First-principles data

- ordered SnS0.125Se0.875 (Cm, No. 8), with the lattice vectors of Ge8SSe7: rev-vdW-DF2 mean NN distance 2.694 Å, ⟨d⟩ from the Sn site to its 3 NNs 2.728 Å
- RuCoAl2 (P4/mmm, No. 123), strained +2.25% in shear between [110] and [001]: r2SCAN meta-GGA mean NN distance 2.481 Å, min. Co–1NN distance 2.466 Å, longest Co bond length in the first coordination shell 2.527 Å